The reaction O-SiH2(NHtBu)* + H2O + H2O → O-SiH2(OH)* + tBuNH2 + H2O (co-reactant's ligand exchange; following O-H* + SiH2(NHtBu)2 → O-SiH2(NHtBu)* + tBuNH2; the grafted Si is bonded to one O of the surface) on SiO₂(101) surface (α-cristobalite) bearing 4.9 OH/nm² as single silanols (surface supercell of 1.63 nm²) was studied in RPBE//r2SCAN+rVV10 (remark: not checked against measurements), where its energy of co-adsorbing both molecules ahead of reaction (negative when bound) equals -0.59 eV, its reaction energy ΔE, separated reactants → separated products equals -0.59 eV, its reaction energy at the most stable site found, from separated reactants to separated products equals -0.69 eV, its reaction energy from separated reactants to adsorbed products, before desorption equals -0.59 eV and its energy change on desorption of both gaseous reaction products equals 0.00 eV.